Computed values

Ga3AlO6 [Cm], -3.6% uniaxial strain along [010], other dimensions held
functional: PBE
average distance from each atom to its closest neighbor: 1.837 Å
minimum first-shell distance around Al: 1.775 Å
maximum first-shell bond length around aluminum: 1.812 Å

Ga2 Ge1 Te4 [R-3m, #166]
functional: LDA
density of electronic states g(E) within roughly 0.2 eV on either side of the Fermi level: 0.475 states/eV per atom